First-principles data

HISS+SOC predicts that a (110) thin film of MgIrZn (thickness of about 9 Å, with substitution of the outermost Mg by In) has a density of states within about 0.2 eV of the Fermi level of 0.364 states/eV per atom.
HSE06 predicts that Mn3Zn2Ga2 in C2/m has a density of states within about 0.2 eV of the Fermi level of 0.259 states/eV per atom, a spin polarisation near the Fermi level of -36.56 % and a largest spin moment on one atom of 3.792 μB.
PET-MAD-S 1.6 (machine-learned potential) predicts that Sr4Cu4Si3Ge5 in Cm has a formation energy of -0.44 eV/atom.
vdW-DF-cx predicts that SnGeSi14C4 in Pm has a density of states within about 0.4 eV of the Fermi level of 0.082 states/eV per atom.
r²SCAN predicts that Ti substituting for In in In2GeSiO7 in Cm (1 in 6) has a substitution energy of -3.03 eV.
PET-MAD-S 1.6 (machine-learned potential) predicts that Zr4NbZn5 in P4/mmm (remark: without LO-TO splitting) has a highest zone-center phonon frequency of 203 cm-1.
PBEsol+SOC gives v_Al (q = 0) (next to 10 Al and 2 Cr) in CrAl7 in Fm-3m (32-atom host supercell) a density of states within about 0.4 eV of the Fermi level of 0.494 states/eV per atom, a largest spin moment on one atom of 2.782 μB and a largest orbital moment on one atom, in size of 0.013 μB.
r2SCAN+SOC predicts that Y_Sc in ScRh3B4 in P6_3/m (on 1 of 4 sublattice sites) has a density of states within about 0.4 eV of the Fermi level of 0.172 states/eV per atom.